Simulation summary

diamond-cubic Ge in Fd-3m, Ga on Ge's site next to S on Ge's site, at the measured lattice, charge +1, atom: Ge with 3 Ge at 2.45 to 2.47 Å and 1 S at 2.49 Å, 2.5 Å from the defect by r²SCAN ΔSCF (remark: such values missed their lab check; one k-point can split like atoms by about 0.3 eV) => initial-state part of the Ge 2p shift (relative to the perfect crystal) 0.84 eV